Computed values

## ordered ZnSiAs0.5P1.5 (C2)
time-dependent r2SCAN results
main peak position of the TDDFT energy-loss function: 17.5 eV